Computed values

compound	space group	system	method	result
PbLa2SnO6	R3	-	MACE-MPA-0 (machine-learned potential)	formation enthalpy -2.55 eV per atom
BSeF	R3m	-	LDA	minimum optical phonon frequency ω_min at the Γ point (imaginary modes negative) 200.4 cm^-1
BeSeTe3Zn3	#25	-	PBEsol	theoretical VBM–CBM gap 1.31 eV
B6PSb5	#157	shear strain of +4.5% between the [11-20] and [0001] directions	HSE06	theoretical VBM–CBM gap 1.27 eV